Computed values

single HF molecule on free-standing monolayer hexagonal BN with a four-atom nanopore centred on a missing N, rimmed by 6 atoms each with one H, at the penetration transition state
functional: r2SCAN+rVV10
highest harmonic vibrational frequency of the guest (sheet fixed): 2553 cm⁻¹
guest harmonic frequency ω (mode 2 in descending order, sheet held rigid): 1147 cm⁻¹
ω_harm of the guest (3rd highest mode, frozen sheet): 996 cm⁻¹
ω_harm of the guest (frozen membrane, 4th highest mode): 318 cm⁻¹
ω_harm of the guest (frozen membrane, 5th highest mode): 216 cm⁻¹

one F atom on free-standing graphene with a six-atom hole (one ring) whose 6 rim atoms each carry one F, at the transition state for passing through
functional: r2SCAN+rVV10
remark: changing places with one of the sheet's atoms may be far easier; changing places with one of the sheet's atoms is probably far easier
highest harmonic vibrational frequency of the guest (sheet fixed): 421 cm⁻¹
guest harmonic frequency ω (mode 2 in descending order, sheet held rigid): 357 cm⁻¹
harmonic vibrational frequency of the guest, 3rd highest, sheet atoms fixed, negative = imaginary: -293 cm⁻¹

one P atom on a free-standing trigonal-prismatic (1H) WS₂ monolayer with one missing S in each face at the closest possible spacing, at the penetration transition state
functional: r2SCAN+rVV10
remark: bonds of the sheet break open
highest harmonic vibrational frequency of the guest (sheet fixed): 532 cm⁻¹
guest harmonic frequency ω (mode 2 in descending order, sheet held rigid): 502 cm⁻¹
harmonic vibrational frequency of the guest, 3rd highest, sheet atoms fixed, negative = imaginary: -283 cm⁻¹